{"compound": "a-Ti0.50(Si,Ge)0.50/Si0.5Ge0.5 (contact sample 3, dopant: B on Ge, plane 4, site 3, NN: 3 Ge, 1 Si)", "method": "DFT (r2SCAN)", "ΔV (doped − undoped) [Å3]": -15.9, "residual energy (dopant removed) [eV]": 0.0021, "magnitude of the volume change remaining once the dopant is removed [Å3]": 1.1}